HSE06 on r2SCAN geometries run on a-InGaZnO4 (cooling rate 3 K/ps), O atom (bonded to 1 In, 1 Ga and 1 Zn at 1.81 to 2.20 Å), melt-quench model no. 1, without defects (remark: such values missed their lab check; a learned potential made the glass; the sign means little, as η is near 1) finished: ¹⁷O C_Q = 4.78 MHz